HSE06 run on Ga2SeTeS (Cc) (remark: doubtful: it includes the strain energy of another functional's geometry) finished: enthalpy of mixing ΔH_mix from the Imm2 end members Ga₂SeTe₂ and Ga₂SeS₂ = 20.64 meV atom⁻¹